{"formula": "H₃PO₄ + B(OH)₂(NHSiH₃) → SiH₃(NH₂) + P(O)(OH)₂(OB(OH)₂) in aqueous solution", "case": "purely implicit solvation in pure water, undissociated molecules at 1 M", "xc": "ωB97M-V/SMD//B3LYP-D4", "remark": "checked against only a few measurements", "Gibbs energy of reaction at 25 °C [kJ/mol]": -9.1, "electronic energy of reaction [kJ/mol]": -10.4}
{"formula": "conversion of HF and SiH(OH)(SiH₃)₂ to SiHF(OH)(SiH₃) and SiH₄ in an aqueous medium", "case": "purely implicit solvation in pure water, undissociated molecules at 1 M", "xc": "ωB97M-V/C-PCM//B3LYP-D4", "remark": "checked against only a few measurements", "Gibbs energy of reaction at 25 °C [kJ/mol]": -146.0}
{"formula": "conversion of HBr and InCl₂(AsH₂)(H₂O) to AsH₃ and InBrCl₂(H₂O) in an aqueous medium", "case": "purely implicit solvation in pure water, undissociated molecules at 1 M", "xc": "LC-ωPBE-D3(BJ)/SMD//B3LYP-D4", "remark": "checked against only a few measurements", "Gibbs energy of reaction at 25 °C [kJ/mol]": -48.9}
{"formula": "conversion of H₂O and In(OH)₂(AsH₂)(H₂O) to AsH₃ and In(OH)₃(H₂O) in an aqueous medium", "case": "purely implicit solvation in pure water, undissociated molecules at 1 M", "xc": "DLPNO-CCSD(T)/CBS//B3LYP-D4 plus ωB97M-V/SMD solvation", "remark": "checked against only a few measurements", "Gibbs energy of reaction at 25 °C [kJ/mol]": 39.5}
{"formula": "conversion of NH₂OH and GeH₂(GeH₃)₂ to GeH₂(GeH₃)(ONH₂) and GeH₄ in an aqueous medium", "case": "purely implicit solvation in pure water, undissociated molecules at 1 M", "xc": "DLPNO-CCSD(T)/CBS//B3LYP-D4 plus ωB97M-V/SMD solvation", "remark": "checked against only a few measurements", "Gibbs energy of reaction at 25 °C [kJ/mol]": 19.6}
{"formula": "the aqueous reaction HF + Si(OH)3(GeH3) → SiF(OH)3 + GeH4", "case": "undissociated molecules at 1 mol/L in pure water, no explicit solvent", "xc": "PBE0-D3(BJ)/SMD//B3LYP-D4", "remark": "checked against only a few measurements; the continuum hydrates HF too weakly", "Gibbs energy of reaction at 25 °C [kJ/mol]": -129.1}
{"formula": "reaction Si(NH₂)₃(N(CH₃)₂) + HF → CH₃(NHCH₃) + SiF(NH₂)₃ in aqueous solution", "case": "purely implicit solvation in pure water, undissociated molecules at 1 M", "xc": "ωB97M-V/C-PCM//B3LYP-D4", "remark": "checked against only a few measurements", "Gibbs energy of reaction at 25 °C [kJ/mol]": -104.2}
{"formula": "conversion of H₂O and GeF₃(SnH₃) to GeF₃(OH) and SnH₄ in an aqueous medium", "case": "purely implicit solvation in pure water, undissociated molecules at 1 M", "xc": "r2SCAN-D4/SMD//B3LYP-D4", "remark": "checked against only a few measurements", "Gibbs energy of reaction at 25 °C [kJ/mol]": 43.6}
{"formula": "aqueous reaction H2O + H16Si10 (SMILES [SiH2]1[SiH]2[SiH2][SiH]3[SiH2][SiH]1[SiH2][SiH]([SiH2]2)[SiH2]3) → H18OSi10 (SMILES O[SiH2][SiH]1[SiH2][SiH]2[SiH2][SiH2][SiH2][SiH]([SiH2]1)[SiH2]2)", "case": "purely implicit solvation in pure water, undissociated molecules at 1 M", "xc": "ωB97M-V/SMD//B3LYP-D4", "remark": "checked against only a few measurements", "Gibbs energy of reaction at 25 °C [kJ/mol]": -30.1, "electronic energy of reaction [kJ/mol]": -50.3}
{"formula": "conversion of SiHF₂(GeH₃) and H₂O to SiHF₂(OH) and GeH₄ in an aqueous medium", "case": "purely implicit solvation in pure water, undissociated molecules at 1 M", "xc": "LC-ωPBE-D3(BJ)/SMD//B3LYP-D4", "remark": "checked against only a few measurements", "Gibbs energy of reaction at 25 °C [kJ/mol]": -108.4}
{"formula": "conversion of H₂O₂ and GeH₂(GeH₃)₂ to H₂O and GeH(OH)(GeH₃)₂ in an aqueous medium", "case": "purely implicit solvation in pure water, undissociated molecules at 1 M", "xc": "ωB97M-V/SMD//B3LYP-D4", "remark": "checked against only a few measurements", "Gibbs energy of reaction at 25 °C [kJ/mol]": -351.1, "electronic energy of reaction [kJ/mol]": -367.5}
{"formula": "conversion of H₂O and SiH(OH)(GeH₃)₂ to Si(OH)₂(GeH₃)₂ and H₂ in an aqueous medium", "case": "purely implicit solvation in pure water, undissociated molecules at 1 M", "xc": "DLPNO-CCSD(T)/CBS//B3LYP-D4 plus ωB97M-V/SMD solvation", "remark": "checked against only a few measurements", "Gibbs energy of reaction at 25 °C [kJ/mol]": -73.7}